DFT results

single Ag adatom on one-layer MoSe2 by r²SCAN+rVV10 (remark: this method missed its lab check on metal adatoms) → atomic adsorption energy with respect to the isolated atom (negative means binding) -0.843 eV